First-principles data

| compound | symmetry | theory | result |
|---|---|---|---|
| rhombohedral HgCs$_{2}$P | R$\bar{3}$m, rhombohedral | HSE06 | calculated band gap E$_{g}$ 1.7 eV |
| tetragonal Co$_{2}$KN$_{2}$ | I4/mcm, tetragonal | PBEsol | net magnetic moment μ 0.0 Bohr magnetons per atom |
| triclinic Ga$_{2}$Cu$_{2}$O$_{5}$ | P$\bar{1}$, triclinic | r2SCAN | mass density 6.12 g/cm3; E$_{compound}$ − E$_{competing}$ phases 25 meV/atom; cohesive energy per atom 4.55 eV per atom |
| triclinic GeTaWS$_{7}$ | P1, triclinic | r²SCAN+rVV10 | net magnetic moment μ 0.0 Bohr magnetons per atom |